Computed values

Compound	Symmetry	Case	Method	Result
Ca5Ir3O12	P-62m	(11-20)-oriented surface, 2 O termination above 2 Ca and O and, on the other side, 2 Ca termination above 2 O and O	r2SCAN	averaged surface energy E_surf 1.29 J m⁻²; mean surface stress (f_xx + f_yy)/2 (tension positive) -0.7 N/m
Ba5LaS6	C2/m	(10-1)-oriented surface, S termination above Ba5LaS4	r2SCAN+rVV10	azimuthally averaged tensile surface stress 0.8 N/m